DFT results

Crystal	Symmetry	Theory	Result
hexagonal Rb$_2$K$_3$CuAs$_2$	P6$_3$/mmc, No. 194	HSE06	computed E$_{gap}$ 0.81 eV
rhombohedral NaBO$_2$	R$\bar{3}$c, No. 167	HSE06	computed E$_g$^dir 6.04 eV; computed E$_{gap}$ with SO coupling 6.04 eV